Calculated properties

intermediate minimum on the potential energy surface for the gas-phase ligand exchange HfCl$_4$ + AlH(CH$_3$)$_2$ → HfHCl$_3$ + Al(CH$_3$)$_2$Cl, singlet, with both the old and the new bonds / ωB97X-D3(BJ) / r(Al–Cl) for the bond made in the reaction 2.24 Å / Mayer bond order of the Al–Cl bond formed in the reaction 0.73
abstraction transition state of Al(CH$_3$)$_2$Cl(g) + H(g) → Al(CH$_3$)$_2$(g) + HCl(g), doublet path / ωB97X-D3(BJ) / r(Al–Cl) for the bond being broken 2.83 Å / Mayer bond order of the breaking Al–Cl bond 0.27 / H-Cl distance (forming bond) 1.34 Å / forming-bond H-Cl Mayer BO 0.79
gaseous AlCl2(OH2), name: aquadichloroaluminium / ωB97X-D3(BJ) / Al(center)–Cl(ligand) distance 2.145 Å / d(Al–O) 2.015 Å / angle between two Al–Cl bonds 115 degrees / Cl–Al–O angle 94 degrees
abstraction AlCl3(g) + SiH3(g) → AlCl2(g) + SiH3Cl(g) / ωB97X-D3(BJ) / length of the reacting Al–Cl bond in the first reactant 2.07 Å / MBO of the reacting Al–Cl bond in reactant 1 1.27 / Hirshfeld partial charge on the Al atom of the first reactant 0.54 e
post-reaction complex of the ligand exchange MoCl$_5$ + Al(CH$_3$)$_3$ → Mo(CH$_3$)Cl$_4$ + Al(CH$_3$)$_2$Cl in the gas phase, doublet / ωB97X-D3(BJ) / r(Al–Cl) for the bond made in the reaction 2.27 Å / Mayer bond order of the Al–Cl bond formed in the reaction 0.65
the product complex of the gas-phase ligand exchange WOCl4 + Al(CH3)3 → WO(CH3)Cl3 + Al(CH3)2Cl, singlet / ωB97X-D3(BJ) / r(Al–Cl) for the bond made in the reaction 2.25 Å / Mayer bond order of the Al–Cl bond formed in the reaction 0.69
the gas-phase protolysis Al(C2H5)3 + HCl → Al(C2H5)2Cl + C2H6 / ωB97X-D3(BJ) / length of the new aluminum–chlorine bond in the first reaction product 2.11 Å / Mayer bond order (MBO) of the newly formed Al–Cl bond in the first product 1.14 / q_Al (Hirshfeld, product 1) 0.56 e / length of the new hydrogen–carbon bond in the second reaction product 1.10 Å / H–C Mayer bond order in the second product (new bond) 0.98
post-reaction complex of the ligand exchange NbCl$_5$ + Al(C$_2$H$_5$)$_3$ → Nb(C$_2$H$_5$)Cl$_4$ + Al(C$_2$H$_5$)$_2$Cl in the gas phase, singlet / ωB97X-D3(BJ) / r(Al–Cl) for the bond made in the reaction 2.27 Å / Mayer bond order of the Al–Cl bond formed in the reaction 0.63